Calculated properties

bare Rh(111) slab, surface Rh atom (bonded to 9 Rh, and to O of the adsorbate; 0.1 Å above the adsorbate-free surface's top heavy atom) beside intact adsorbed EtOH, surface coverage 1.01 nm⁻²
functional: PBEsol ΔSCF on r2SCAN+rVV10 geometries
Rh 3d5/2 binding energy (referenced to the Fermi level, calibrated to one measured line): 307.01 eV
Rh 3d5/2 binding energy shift relative to the substrate peak: -0.21 eV